First-principles data

Crystal; Symmetry; Case; Functional; Remark; Result
HfPd; Cmcm; (110) surface; r²SCAN; -; work function φ 4.30 eV
alpha2-ZnAu3; -; -; r²SCAN; -; "density 16.39 g/cm3; energy relative to competing phases -19 meV per atom; cohesive energy (E_coh) 3.08 eV per atom; DOS at EF 0.19 per eV per atom"
BaCaSb3; Pnna; (101) surface; r²SCAN; on (101), N next to Ba and Ca, H to Ba and Sb; "r²SCAN barrier height ΔE‡ for dissociating adsorbed NH3 1.28 eV; energy barrier for dissociating gaseous NH3 on the surface (r²SCAN) 0.40 eV; NH3 dissociation TS energy (r2SCAN) 0.401 eV"
PdRhB; Fdd2; -; r2SCAN+rVV10; -; volume 12.0 Å³ per atom
(010)-oriented Mn2O4B surface; P2_1/c; on: cation; r2SCAN+U; -; E_ads (CO, metal/metalloid ion site) -0.51 eV
HgCu2GeTe2Se2; C2; -; r2SCAN+rVV10; -; net spin moment 0.00 μ_B/atom
Al72PO72N23; P3m1; -; HSE; -; theoretical VBM–CBM gap 4.34 eV
Mn2Ga2Se5; P-3m1; -; r2SCAN+rVV10; -; volume 22.9 Å³ per atom
Y2AuSe; Cmcm; -; r²SCAN; -; "density 7.80 g/cm3; energy relative to competing phases 4 meV per atom; cohesive energy (E_coh) 5.05 eV per atom; DOS at EF 0.47 per eV per atom"
NiMg3O4; Pm-3m; neutral point defect V_O, O-rich; r2SCANh; -; defect formation energy 5.90 eV
SnPd8Ca7Te8O48; P-1; -; r2SCANh; -; density 5.56 g/cm3
Bi6LuLa17O36; P1; -; r2SCANh; -; volume 17.9 Å³ per atom
Cu3Pd2La3; P-62m; -; r²SCAN; -; bulk modulus 69 GPa
double perovskite HoBa2SbO6; -; -; r2SCAN+rVV10; -; "shear modulus G 93 GPa; E-modulus 232 GPa"
Al5La3O12; Ia-3d; -; r2SCAN+U ΔSCF, scaled to measurement; -; est. first 4f-to-5d transition energy of Ce(III) in absorption 2.35 eV
CaCuO2; P4/mmm; -; r²SCAN; -; net spin moment 0.00 μ_B/atom
VScO4; Cmcm; -; a search for surface states (r2SCAN); may differ on a face or cut of like energy; "theoretical portion of the bandgap spanned by surface states 0.67 eV; theoretical band gap narrowing due to occupied surface states 0.67 eV; theoretical band gap narrowing due to unoccupied surface states 0.00 eV"
CdCu2SiTeS3; Cm; -; HSE; -; "theoretical Eg (direct) 1.84 eV; density 4.76 g/cm3; energy relative to competing phases 47 meV per atom"
CoSmGe; Pnma; -; r²SCAN; -; "rms Fermi velocity 1.61 10⁵ m/s; a-axis plasma energy ħω_p 1.82 eV; plasma energy along the b direction 1.34 eV; c-axis plasma frequency 1.52 eV"
BaPo; Fm-3m; (100) surface; r²SCAN; -; "depth of the conduction band minimum below the vacuum level in semilocal DFT 2.58 eV; VBM depth below vacuum (semi-local functional) 4.40 eV"
(100)-oriented AlScF6 surface; Fm-3m; -; r²SCAN; -; surface energy γ 0.77 J m⁻²
ordered Hf0.75Zr0.25N; P6_3/mmc; point defect Fe_i; r²SCAN; -; "Fe–host binding energy for a single guest atom -6.53 eV; volume occupied by a single inserted Fe atom 17.6 Å^3; ΔM_tot of the cell on adding one Fe atom 0.00 μB"
Bi2SnSe4; R-3m; Br on Se's site; a hydrogen-like model (on r2SCAN+rVV10's band mass); a hydrogen-like estimate; "ionisation energy of the defect's deepest level with respect to the nearer band edge (HSE06) 0.00 eV; HSE06 depth of the Br donor level below the CBM 0.00 eV"
Sc3SbO7; C222_1; -; r²SCAN; -; "weighted surface energy γ̄ (Wulff shape) 1.092 J m⁻²; proportion of the equilibrium particle surface occupied by the dominant facet type 57 %; flatness of the equilibrium crystal habit 1.12; elongation of the crystal's equilibrium form 1.16; equilibrium crystal shape (ECS) sphericity Ψ 0.86; formation energy of a 5 nm nanoparticle -2.987 eV per atom"